First-principles data

Q: What does LDA give for NbPtCuNi3 in R3m (remark: doubtful: it includes the strain energy of another functional's geometry)?
A: The energy relative to the composition-weighted average of NbPtCu4 and NbPtNi4 in their F-43m forms is 1.108 meV/atom.